First-principles data

Σ5 (210)[001] symmetric tilt GB in CsCl-type RuAl with S on Al sites, 0.84 solute atoms/nm² by DFT-r2SCAN (remark: not checked against measurements) -> minimum E_seg with respect to an equivalent bulk RuAl site (negative if bound) -1.03 eV